First-principles data

A C atom (bonded to 3 H and Al; one of 2 alike) of intact adsorbed AlMe2(OiPr) on amorphous SiO$_2$ with a surface OH density of 4.1 nm⁻² (adsorption density 0.69 nm⁻²) was studied in r²SCAN ΔSCF on r²SCAN+rVV10 geometries (remark: not checked against measurements; one small patch, and a learned potential made the glass; the surface is metastable, as it has a lower form; at best metastable, as a reacted form is lower), where its C 1s photoelectron binding-energy shift ΔE$_b$, taking C bonded to 3 H and Al in gaseous Me2Al(O-i-Pr) as zero equals -0.63 eV, its initial-state part of the C 1s shift (relative to C bonded to 3 H and Al in gaseous AlMe2(OiPr)) equals 0.13 eV and its final-state (screening) part of the C 1s shift (relative to C bonded to 3 H and Al in gaseous AlMe2(OiPr)) equals -0.76 eV.
Within RPBE ΔSCF on r²SCAN+rVV10 geometries, a C atom (in C4F5; bonded to 2 F and C, and to Ru of the surface) of reacted hexafluorobutadiene (split into F (on Ru) and C4F5 (on O and Ru)) on Ru(0001), with a quarter layer of O in hcp hollows (2×2) (coverage 0.99 per nm²) (remark: not checked against measurements; other products may be lower) is found to have a C 1s CLS (reference: C bonded to 2 F and C in C$_4$F$_6$ gas, adsorbate-free surface WF added) of -3.63 eV.
A C atom (in C2F3O2; bonded to 2 O and C) of the adsorbed product of the step OH* + CF3COOH → O2CCF3* + H2O on hydroxylated α-Al$_2$O$_3$ (0001) facet with bridge-bonded OH at a surface concentration of 15.3/nm² (adsorption density 0.73 nm⁻²) was studied in r²SCAN ΔSCF on r²SCAN+rVV10 geometries (remark: not checked against measurements; the product may have lower forms; less sure, as electrons probably drifted into a level that the hole pulls down), where its C 1s XPS chemical shift referenced to the C atom bonded to C and 2 O in the free CF$_3$COOH molecule equals -3.00 eV and its ΔBE_final-state(C 1s) vs. C bonded to 2 O and C in CF$_3$COOH(g) equals -1.60 eV.
A C atom (bonded to 3 H and N; one of 4 alike) of intact adsorbed SiMe2(NMe2)2 on pristine molybdenum (110) substrate (adsorption density 0.89 nm⁻²) was studied in PBEsol ΔSCF on r²SCAN+rVV10 geometries (remark: not checked against measurements; at best metastable, as a reacted form is lower), where its E$_B$(C 1s) + Φ(adsorbate-free surface) − E$_B$(C 1s, C bonded to 3 H and N in SiMe2(NMe2)2 gas) equals -0.39 eV.